Calculated properties

With RPBE//rev-vdW-DF2, we obtain for Al(CH$_{3}$)$_{3}$* → Al(CH$_{3}$)$_{2}$* + CH$_{3}$* on the (110) face of NiAl, Al/Ni-terminated, with 5.3 CH$_{3}$ nm⁻² preadsorbed (0.94 nm² cell) (remark: this method puts whole depositions too far uphill) a reaction energy (each species adsorbed separately) of -0.29 eV.
With r²SCAN+rVV10//rev-vdW-DF2, we obtain for the reaction Rh(CH2CHCH2)3* + H* → Rh(CH2CHCH2)2* + CH3CHCH2* on Rh(100) (remark: this method puts whole depositions too far uphill; a bond is so stretched that an adsorbate may be little more than its pieces) a reaction energy (each species adsorbed separately) of -0.33 eV.
Calculations on the reaction Ta((CH3)3CN)(N(CH3)2)(NH2)* → Ta((CH3)3CN)(HN(CH3)2)(NH)* on N-terminated ε-TaN(10-11) with RPBE//rev-vdW-DF2 (remark: this method puts whole depositions too far uphill) yield a reaction energy (each species adsorbed separately) of 0.04 eV.
Calculations on the conversion of adsorbed HCHO to adsorbed HCO plus adsorbed hydrogen on Ir(111) covered beforehand by 1.9 hfac per nm² (1.61 nm² cell, hfac: hexafluoroacetylacetonate) with optB88-vdW//rev-vdW-DF2 (remark: not checked against measurements) yield a reaction energy (each species adsorbed separately) of -0.54 eV.
Calculations on F–P bond cleavage in adsorbed PF on Pt(111), leaving F* and P* with optB88-vdW//rev-vdW-DF2 (remark: not checked against measurements) yield a reaction energy (each species adsorbed separately) of 1.11 eV.
With HSE06-D3(BJ)//r²SCAN+rVV10, we obtain for the etch step *HfF2 + HF(g) → *HfF2-F + H (on 1 O), where F is shared with Hf (HF splitting its H-F bond; once the site has reacted with 2 HF) on bare monoclinic HfO2(001) (1.06 nm² cell) (remark: not checked against measurements; the product is barely a minimum; the surface is metastable, as it has a lower form) a reaction energy (from the separated reactants to the product) of -0.07 eV.
With rev-vdW-DF2, we obtain for the reaction Ni(CO)* → Ni* + CO* on Ni/Si-terminated NiSi(010) (axes b < a < c) (remark: this method puts whole depositions too far uphill) a reaction energy (each species adsorbed separately) of 0.46 eV.
Calculations on the reaction HCHO* → HCO* + H* on Ru(0001) precovered with 1.3 COD per nm² (1.59 nm² cell, cod: 1,5-cyclooctadiene) with optB88-vdW//rev-vdW-DF2 (remark: not checked against measurements) yield a reaction energy (each species adsorbed separately) of -0.29 eV.